DFT results

With PBEsol on HSE06 geometries, we obtain for a defect pair of a nitrogen dopant on an oxygen site and a tantalum dopant on a zirconium site in monoclinic ZrO2 (P21/c) (charge +1, spin 1/2, on the O site with 3 Zr at a mean 2.09 Å, about C1 symmetry, nucleus: Zr with 6 O at 2.06 to 2.25 Å and 1 N at 2.18 Å, 2.18 Å from the atom with the most spin) (remark: not checked against measurements; this charge is never the stable one) a C_Q(⁹¹Zr) of -24.0 MHz.
Calculations on a defect pair of a strontium dopant on a hafnium site and a titanium dopant on a hafnium site in ordered Hf0.5Zr0.5O2 (Pc) (polar orthorhombic phase, Hf and Zr in alternate (001) planes, charge -1, spin 1/2, about C1 symmetry, nucleus: Zr with 7 O at 2.02 to 2.30 Å, 3.97 Å from the atom with the most spin) with PBEsol on HSE06 geometries (remark: this charge is never the stable one) yield a C_Q(⁹¹Zr) of 22.3 MHz and a spin density integrated over the atom's Voronoi cell of 0.010 electrons.